First-principles data

## Sc₂Pd₂Sn (R-3m, #166)
r²SCAN+D3(BJ)-ATM results
density of states within about 0.4 eV of the Fermi level: 0.299 states/eV per atom

## In₃Ga₃SeTe₅ (Cm, #8)
r²SCAN+D3(BJ) results
formation energy: -0.45 eV per atom

## ZnC (P-3m1, #164), neutral Zn vacancy, supercell size: 36 atoms
rVV10 results
density of states within about 0.4 eV of the Fermi level: 0.178 states/eV per atom

## corundum-type titanium sesquioxide
MS-PBEl results
density of states within about 0.4 eV of the Fermi level: 0.496 states/eV per atom

## In₅N₂PAs₂ (R3m, #160)
DFT (LDA) results
density of states within about 0.2 eV of the Fermi level: 0.088 states/eV per atom

## Ti₄Nb₂Mo(001) surface (P-1, #2), 6.0 Å thick
DFT-PBEsol results
surface energy: 2.32 J/m²

## Lu₂Au₂In(100) surface (P4/mbm, #127), 7.7 Å thick
HISS results
work function: 3.75 eV

## Ca₂MgS₃(10-10) surface (P-3m1, #164), 10.1 Å thick
DFT-HSE06 results
surface energy: 1.09 J/m²

## Co₅NiCu₂ (Pmm2, #25), Fe-on-Co substitution (next to 8 Co and 4 Cu), 1 of 20 replaced
DFT-HSE06 results
density of states within about 0.4 eV of the Fermi level: 0.278 states/eV per atom
spin polarisation near the Fermi level: -20.11 %
net spin moment of the cell: 42.68 μB
largest spin moment on one atom: 3.280 μB

## Cr₈Ru₅(10-11) surface (R-3m, #166), 7.9 Å thick
DFT-r2SCAN results
surface energy: 3.12 J/m²

## NbSe₂Cl₂ (P-1, #2), Mo-on-Nb substitution, 1 of 6 replaced
r²SCAN+D3(BJ) results
calculated widest gap near the Fermi level: 1.187 eV
calculated gap between filled and empty levels: 1.187 eV

## MgHf₃N(110) surface (Cmcm, #63), 6.3 Å thick
DFT-HSE06 results
work function: 3.35 eV

## Pb₄CdS₅ (I4, #79)
DFT-HSE06 results
volume: 25.6 Å³ per atom

## Nb₅W₃(110) surface (P4/mmm, #123), 9.1 Å thick
rev-vdW-DF2 results
calculated band gap: 0.00 eV

## Ni8Sb (I4/mmm), (110) surface, 10.6 Å film
DFT-r2SCAN results
remark: doubtful: it includes the strain energy of another functional's geometry
surface energy: 2.63 J/m²

## In₂Al₂AsSb₃ (P1, #1), neutral Sb on the As site, 32-atom cell, chemical potentials of the pure elements
vdW-DF2 results
remark: doubtful: it includes the strain energy of another functional's geometry
formation energy: 0.65 eV

## Rb₂HfCl₆ (rubidium hafnium chloride), thin (10-11)-oriented layer, parent-cubic {111} orientation, thickness of about 12 Å, with replacement of the outermost rubidium by potassium
DFT-HSE06 results
remark: doubtful: the cells may differ in a second way, such as a distortion that only some of them made, so their differences needn't come from the stated change
calculated smallest direct gap: 5.710 eV

## ScAgSe2 (P212121), (100) surface, 4.0 Å film
DFT-r2SCAN results
electron affinity: 3.95 eV

## Al2O3 (C2/c), (110) surface, 9.3 Å film
DFT-PBEsol results
calculated band gap: 3.72 eV
expt.: bulk Al2O3 (phase not stated): band gap = 8.7 eV (approximate value)

## IrCu2Al9 (P4/mmm), Zn substituting for Al (site 4 of 4), 1 in 36
DFT-r2SCAN results
lattice constant a: 3.870 Å
lattice constant c: 11.62 Å
mean distance from the doped site to its 12 nearest neighbours: 2.739 Å
change in volume per atom: -0.251 %

## TiCuGeSi (P4/nmm, #129), neutral Si on the Cu site, supercell size: 32 atoms
EV93 results
density of states within about 0.4 eV of the Fermi level: 0.305 states/eV per atom

## NiCu₃ (C2/m, #12)
DFT-r2SCAN results
remark: doubtful: the average over energy may be far from the value at the Fermi level itself, and can even change the other way
density of states within about 0.4 eV of the Fermi level: 0.472 states/eV per atom

## CdSn₃Se₄(110) surface (P4/mmm, #123), 14.7 Å thick
PET-MAD-S 1.6 (machine-learned potential) results
surface energy: 0.23 J/m²

## karrooite (magnesium dititanate), Fe-on-Mg substitution, 1 of 6 replaced
DFT-r2SCAN results
substitution energy: 3.53 eV

## ScVB₄(11-20) surface (P6/mmm, #191), 4.5 Å thick
HSE12 results
work function: 4.67 eV

## BaZnGe₃ (I4mm, #107), Al-on-Zn substitution, 1 of 5 replaced
BEEF-vdW results
density of states within about 0.4 eV of the Fermi level: 0.324 states/eV per atom

## Ba₂Pd₄As₃Bi (C222, #21), Cu-on-Pd substitution (site 2 of 3), 1 of 12 replaced
r²SCAN+SOC results
density of states within about 0.4 eV of the Fermi level: 0.496 states/eV per atom

## Hf₃VS₂Se₆ (Cm, #8), neutral Hf vacancy (next to 1 S and 5 Se), 36-atom cell, chemical potentials of the pure elements
MACE-MPA-0 (machine-learned potential) results
remark: doubtful: it includes the strain energy of another functional's geometry
formation energy: 6.73 eV

## TiCoP (Pnma), (001) surface, 6.8 Å film
DFT-r2SCAN results
surface energy: 2.79 J/m²

## ordered InSe₀.₇₅S₀.₂₅, two-dimensional structure
DFT-HSE06 results
remark: doubtful
ionization energy: 6.56 eV

## MgNiO2 (Pmmm), Fe substituting for Ni, 1 in 8
DFT-HSE06 results
substitution energy: 0.06 eV

## Sr₂Zn₄GeSi₃ (P-4m2, #115)
DFT-r2SCAN results
density of states within about 0.4 eV of the Fermi level: 0.183 states/eV per atom